titanium vanadium carbide (Ti₂V₂C₃) in C2/m, (001) surface plane, thickness t = 14.8 Å by HSE (remark: doubtful) → work function 4.1 eV
Ba-Mg-Au compound Ba₂MgAu in R3m, (112̄0) surface plane, thickness t = 19.0 Å by SCAN+rVV10 → work function 2.8 eV